Calculated properties

formula & space group & system & functional & remark & electron effective mass m* [m_e] \\
\hline
InB₂P₃ & #146 & biaxially strained by +2% in the (112̄0) plane & PBEsol & doubtful: the gap is so narrow that the bands may be inverted & 0.39 \\